Calculated properties

crystal  system  theory  remark  result
reaction Hf(N(CH3)2)4(g) + SiH3Cl(g) → HfSi(s) + 4 CH3NCH2(g) + 3 H2(g) + HCl(g)  -  RPBE//rev-vdW-DF2  this method missed its lab check, putting depositions too far uphill  ΔE_rxn (electronic) 4.86 eV; free energy of reaction, ΔGr, at 200 °C and a partial pressure of 1 bar for each gas 0.35 eV; free energy of reaction, ΔGr, at 300 °C and a partial pressure of 1 bar for each gas -0.45 eV; free energy of reaction, ΔGr, at 400 °C and a partial pressure of 1 bar for each gas -1.25 eV
In2O3 with an amorphous structure  In atom (bonded to 6 O at 2.06 to 2.34 Å) (the lower in coupling of 2 such), defect-free, melt-quenched sample 6  HSE06 on r²SCAN geometries  such values missed their lab check, which had only other elements; a learned potential made the glass; the sign means little, as η is near 1  ¹¹⁵In quadrupolar coupling constant C_Q -134 MHz